First-principles data

According to HSE06, Sc3SeS2 in Cmcm has an E_form of -1.9 eV/atom.

Experiment gives BP (cubic, F-43m) a formation enthalpy of -27.6 kcal/mol (298 K). According to vdW-DF3-opt2, BP (boron monophosphide) in #225 has an E_form of 0.6 eV/atom.

According to optB88-vdW, cubic double perovskite strontium aluminum niobate has an E_form of -3.4 eV/atom.

At the SevenNet-l3i5 (machine-learned potential) level, SbGa₃N₃As in #156 (remark: doubtful: it relaxed to a cell whose proportions differ from the given one's by over 8%) shows an E_form of 0.0 eV/atom.

According to PBEsol, Cd2HgSe3 in Cc has an E_form of -0.4 eV/atom.

According to HSE06, PbLaO₂F in #11 has an E_form of -2.8 eV/atom.

At the SevenNet-0 (machine-learned potential) level, CuAlO₂ (copper aluminum dioxide) in #33 shows an E_form of -1.9 eV/atom.

Experimentally, AlB2 (P6/mmm) has a formation enthalpy of -66.94 kJ/mol (298 K). At the r²SCAN level, AlB₂ (aluminium diboride) in #191 shows an E_form of 0.0 eV/atom.

At the OFR2 level, Mg₄TaVAs₆ in #8 (remark: doubtful: it includes the strain energy of another functional's geometry) shows an E_form of -0.3 eV/atom.

According to r²SCAN, RbSbO₂ in #15 has an E_form of -1.6 eV/atom.

At the HSE06 level, In₂HfBr₂I₄ in #12 shows an E_form of -1.0 eV/atom.

According to r²SCAN, Li3LuAs2 in P-3m1 has an E_form of -1.1 eV/atom.

According to PBEsol, La₃Ga₂ in #139 has an E_form of -0.4 eV/atom.

According to HSE06, SnPb4SeTe4 in C2/m has an E_form of -0.5 eV/atom.

According to LDA, Co2ZnSi2 in P4/mbm (remark: doubtful: it includes the strain energy of another functional's geometry) has an E_form of -0.4 eV/atom.

According to r²SCAN, Sc₄GeSe₂S in #10 has an E_form of -1.7 eV/atom.